Calculated properties

We ran r2SCAN meta-GGA on Rh$_2$IrPt (R3m, no. 160) and found that its calculated E$_g$ is 0.00 eV.

When CdZrO3 (Pnma) is calculated with HSE06 hybrid DFT, the calculated E$_g$ is 4.15 eV.